NaAgGaBO4 (space group I-4) by DFT (r2SCAN) → average volume per atom 10.9 Å3/atom
Li6LaSc (space group P4/mmm) by PET-OMAD-S (machine-learned potential) (remark: doubtful: it relaxed to a cell whose proportions differ from the given one's by over 8%; without LO-TO splitting) → highest Γ-point phonon frequency 321 cm-1
Fe3Pd5 (space group P4/mmm) by DFT (PBEsol) → density of electronic states g(E) within roughly 0.2 eV on either side of the Fermi level 0.692 states/eV per atom, spin polarisation in the vicinity of the Fermi level -53.96 %, max. atomic spin moment ms 3.003 μ_B
CaSn2Te3 (space group Immm) by DFT (r2SCAN) (remark: doubtful) → effective mass of electrons 0.13 mₑ
InGa5Te3Se3 (space group Cm) by M06-SX → calculated minimum direct energy gap 1.787 eV
SrLa2S2F4 (space group I4/mmm) by DFT (PBEsol) → hole effective mass (harmonic mean over directions) 0.622 mₑ, VRH shear modulus G 47.23 GPa, VRH Young's modulus 121.3 GPa, C11 158.3 GPa, C12 58.40 GPa
Ge2SnO4 (space group C2/m) by DFT (r2SCAN) → average volume per atom 14.3 Å3/atom
VTiTaGe3 (space group Imm2) by vdW-DF-cx → density of electronic states g(E) within roughly 0.2 eV on either side of the Fermi level 0.828 states/eV per atom
CaInAlF6 (space group P312) by DFT (r2SCAN) → bulk modulus 37 GPa
HfNi6Ge6 (space group P6/mmm), +1.5% biaxial strain in the (0001) plane by DFT (r2SCAN) → cell parameter a 5.144 Å, cell length c 7.663 Å, density ρ 9.138 g/cm³, mean NN distance 2.441 Å, shortest bond length from Ni to its first coordination sphere 2.420 Å, largest Ni–ligand distance in the first coordination shell 2.664 Å
ordered In0.25Ga0.5Al0.25As (space group I-4), cell parameters taken from InGa2AlP4 by hybrid DFT (HSE06) → calculated band gap 1.95 eV
Mo15Co (space group Pm-3m) by SevenNet-0 (machine-learned potential) → lowest Γ-point phonon frequency excluding acoustic modes (imaginary reported as negative) -67.23 cm-1
BaBiSe2F (space group P4/nmm) by MS2 → photon energy at which the absorption coefficient reaches 10 μm⁻¹ 0.978 eV, optical reflectance for 589 nm light 53.27 %, optical constant n at 589 nm 2.683, extinction coefficient k at 589 nm 3.066, optical constant n at 193 nm 1.601, extinction coefficient k at 193 nm 1.167
TiAl7 (space group Fm-3m), biaxially strained by -1% in the (001) plane by PET-OMat-S (machine-learned potential) → average volume per atom 16.1 Å3/atom
ScCo2 (space group Fd-3m) by PBEsol+DMFT → largest screened d-shell local moment in the paramagnetic phase 0.275 μ_B, largest unscreened (instantaneous) d-shell local moment 1.461 μ_B, quasiparticle mass enhancement 1.484
TiAlO3 (space group Pnma), uniaxial [010] strain of +3% by DFT (PBEsol) → density of electronic states g(E) within roughly 0.4 eV on either side of the Fermi level 0.422 states/eV per atom, spin polarisation in the vicinity of the Fermi level 97.26 %, max. atomic spin moment ms 0.901 μ_B, total energy per atom referenced to zero strain 3.513 meV/atom, uniaxial stress σ (positive in tension) 4.346 GPa